We ran r²SCAN + transition-state theory on (H₂)_i in low-density a-InGaZnO₄ (ρ = 4.75 g cm⁻³) (mean over sites beside voids) (remark: a learned potential made the glass; not checked against measurements) and found that its log10 rate constant (s⁻¹) for the lowest-barrier conversion of H₂ into one metal-bound H and a hydroxyl, q = 0, T = 100 °C is 7.1, its log10 rate constant (s⁻¹) for the lowest-barrier conversion of H₂ into one metal-bound H and a hydroxyl, q = 0, T = 250 °C is 8.3 and its log10 rate constant (s⁻¹) for the lowest-barrier conversion of H₂ into one metal-bound H and a hydroxyl, q = 0, T = 400 °C is 9.0.